Computed values

B₄Fe₂Mn (Immm), transition: Néel by r2SCAN linear response → θ_CW (linear response) 497 K
HMn₂N (R-3m), transition: Néel by r2SCAN linear response → θ_CW (linear response) -1058 K